DFT results

| Crystal | Case | Functional | Remark | Result |
|---|---|---|---|---|
| SiH2Cl adsorbed on Si-terminated Mo3Si(110) precovered with 3.7 N(CH3)2 per nm² | 1.35 nm² cell | rev-vdW-DF2 | the layer rearranges into a higher form than its reference, and a lower one may exist; the search may have missed a lower arrangement of the layer | shortest Si-Mo distance (adsorbate Si, surface Mo) 2.49 Å; minimum Si-Si bond length between adsorbate and surface 2.70 Å; shortest H-Mo distance (adsorbate H, surface Mo) 1.86 Å; longest intra-adsorbate Si-H bond length 1.68 Å; Si-Cl bond length of the adsorbed species 2.17 Å |
| Si2H6 adsorbed on Mo(321) precovered with 6.3 I per nm² | 1.11 nm² cell | rev-vdW-DF2 | the layer rearranges into a higher form than its reference, and a lower one may exist; an adsorbate has partly split; an adsorbed state may be short-lived; it may split as it lands | shortest Si-Mo distance (adsorbate Si, surface Mo) 2.43 Å; shortest H-Mo distance (adsorbate H, surface Mo) 1.80 Å; longest intra-adsorbate Si-H bond length 1.90 Å; Si–Si bond length in the adsorbate 2.88 Å |